Calculated properties

Zr$_{2}$Hf$_{5}$N$_{7}$ [C2/m, No. 12], under 6 GPa pressure; LDA; mean density of states in a window of roughly ±0.4 eV centred on E$_{F}$ 0.300 states/eV per atom
Cd$_{4}$Ni$_{3}$ [C2/m, No. 12]; PET-OMat-S (machine-learned potential) (remark: without LO-TO splitting); highest optical phonon frequency at Γ 228 cm^-1